Calculated properties

At the r2SCAN+rVV10 level, RuWO5 (P21, #4) shows a maximum local magnetic moment of 0.94 μB, a magnetic polarization J of 0.00 T, an absolute DOS spin polarization at EF of 0.00 % and an energy of the lowest non-ferromagnetic order relative to the ferromagnetic state of -41 meV per magnetic atom.